tetragonal LaRhAsO (space group P4/nmm), antimony on the arsenic site (Sb_{As}), 1 out of 8
functional: DFT (r2SCAN)
density of states within about 0.4 eV of the Fermi level: 0.455 states/eV per atom

cubic WFe₄Al (space group F4̄3m), neutral aluminum-on-tungsten antisite (Al_{W}), 24 atoms/cell
functional: DFT (r2SCAN)
density of states within about 0.4 eV of the Fermi level: 0.631 states/eV per atom
spin polarisation near the Fermi level: 7.93 %
net spin moment of the cell: 32.75 μB
largest spin moment on one atom: 2.307 μB

monoclinic Ag₄Cu (space group C2/m), neutral silver-site vacancy (V_{Ag}), 30 atoms/cell
functional: hybrid DFT (HSE06)
density of states within about 0.4 eV of the Fermi level: 0.233 states/eV per atom

RuN2 (space group Pnnm), Cd substituting for Ru, 1 in 8
functional: HSE12
density of states within about 0.4 eV of the Fermi level: 0.124 states/eV per atom

tetragonal Y₄ScP₅ (space group I4/m), neutral oxygen interstitial (Oᵢ), 30 atoms/cell
functional: SCAN+rVV10
density of states within about 0.4 eV of the Fermi level: 0.082 states/eV per atom

WMo14Al (space group P4/mmm), neutral Mo vacancy (site 2 of 5), 32-atom cell
functional: DFT (r2SCAN)
density of states within about 0.4 eV of the Fermi level: 0.647 states/eV per atom

tetragonal CaCo₂B₂N (space group I4/mmm), oxygen on the nitrogen site (O_{N}), 1 out of 5
functional: DFT (r2SCAN)
density of states within about 0.4 eV of the Fermi level: 0.440 states/eV per atom
spin polarisation near the Fermi level: -55.91 %
net spin moment of the cell: 3.492 μB
largest spin moment on one atom: 0.673 μB

trigonal Ru₄Rh₃Co₅ (space group P3m1), palladium on the ruthenium site (Pd_{Ru}) (site 1 of 4), doped with 25% palladium
functional: DFT (LDA)
density of states within about 0.4 eV of the Fermi level: 1.305 states/eV per atom
spin polarisation near the Fermi level: -3.40 %
net spin moment of the cell: 7.307 μB
largest spin moment on one atom: 1.757 μB

CV2 (space group P-3m1), P substituting for C, 1 in 9
functional: DFT (LDA)
density of states within about 0.4 eV of the Fermi level: 0.675 states/eV per atom

HfBC (space group P-6m2)
functional: LAK
density of states within about 0.4 eV of the Fermi level: 0.301 states/eV per atom

antiperovskite Ni₃ZnN, boron on the nitrogen site (B_{N}), 1 out of 8
functional: DFT-PBEsol
density of states within about 0.4 eV of the Fermi level: 0.713 states/eV per atom

Li8TaO6 (space group R-3), S substituting for O, 16.7% S
functional: hybrid DFT (HSE06)
density of states within about 0.4 eV of the Fermi level: 0.160 states/eV per atom

tetragonal TaNi (space group P4/mmm), neutral nickel-site vacancy (V_{Ni}), 32 atoms/cell
functional: HSEsol
density of states within about 0.4 eV of the Fermi level: 0.733 states/eV per atom

rhombohedral ScZr₃Ru₄ (space group R3̄m), magnesium on the scandium site (Mg_{Sc}), 1 out of 4
functional: hybrid DFT (HSE06)
density of states within about 0.4 eV of the Fermi level: 0.252 states/eV per atom

beta-MoB2 (space group R-3m)
functional: OFR2
density of states within about 0.4 eV of the Fermi level: 0.294 states/eV per atom

Ca3MgPd8 (space group Cm), neutral C interstitial, 36-atom cell
functional: hybrid DFT (HSE06)
density of states within about 0.4 eV of the Fermi level: 0.353 states/eV per atom

tetragonal Ti₂ZnGa (space group P4/mmm)
functional: r2SCAN+D3(BJ)-ATM
density of states within about 0.4 eV of the Fermi level: 0.781 states/eV per atom

AuAg12Sn3 (space group Amm2), neutral Ag vacancy (site 6 of 7), 32-atom cell
functional: DFT-PBEsol
density of states within about 0.4 eV of the Fermi level: 0.297 states/eV per atom

Y2AuZn (space group P4/mmm), neutral Au vacancy, 32-atom cell
functional: DFT (r2SCAN)
density of states within about 0.4 eV of the Fermi level: 0.657 states/eV per atom

tetragonal Ir₄Zn₃Si (space group I4/mmm), neutral iridium-on-zinc antisite (Ir_{Zn}) (14-fold site), 32 atoms/cell
functional: DFT (LDA)
density of states within about 0.4 eV of the Fermi level: 0.361 states/eV per atom

L12 TaRh₃ (space group Pm3̄m), cadmium on the tantalum site (Cd_{Ta}), 1 out of 8
functional: r2SCAN+SOC
density of states within about 0.4 eV of the Fermi level: 0.653 states/eV per atom

monoclinic NiCu₇ (space group P2/m)
functional: LDA (VWN)
density of states within about 0.4 eV of the Fermi level: 0.439 states/eV per atom

monoclinic TiV₅ (space group C2/m)
functional: optB86b-vdW
density of states within about 0.4 eV of the Fermi level: 1.689 states/eV per atom

tetragonal Al (space group I4/mmm), substitutional ruthenium (Ru_{Al}), doped with 6.25% ruthenium
functional: DFT-PBEsol
density of states within about 0.4 eV of the Fermi level: 0.443 states/eV per atom